Calculated properties

HSE06 on r2SCAN+rVV10 geometries run on brookite TiO₂ with 1 Ti replaced by Ge in a cell of 8 formula units, relaxed to zero stress (remark: the same calculation in r2SCAN+rVV10 missed its lab check; these methods wrongly put other TiO2 phases below rutile; the brookite cell's phonons weren't tested) finished: total energy with respect to the rutile phase = -25.8 meV per formula unit
PBEsol run on TiO₂ (α-PbO₂ prototype, 8 f.u.) with 1 Mg-for-Ti and 1 W-for-Ti substitutions, most stable of the configurations tested, unstressed (remark: the same calculation in r2SCAN+rVV10 missed its lab check; these methods wrongly put other TiO2 phases below rutile; the α-PbO2-type cell's phonons weren't tested) finished: total energy with respect to the rutile phase = -21.4 meV per formula unit
LDA run on anatase TiO₂ co-doped with 1 La on Ti and 1 F on O sites per 16 formula units, most stable of the configurations tested, unstressed (remark: the same calculation in r2SCAN+rVV10 missed its lab check; the rutile cell is partly reconstructed; the rutile cell can't hold a distortion that may lower it; these methods wrongly put other TiO2 phases below rutile) finished: total energy with respect to the rutile phase = -48.6 meV per formula unit
HSE06 on r2SCAN+rVV10 geometries run on anatase TiO2 with 4 In for Ti and 2 O vacancies in 8 formula units, lowest arrangement found, stress-free (remark: the same calculation in r2SCAN+rVV10 missed its lab check; the rutile cell is probably only metastable; the anatase cell is partly reconstructed; these methods wrongly put other TiO2 phases below rutile) finished: total energy with respect to the rutile phase = -328.5 meV per formula unit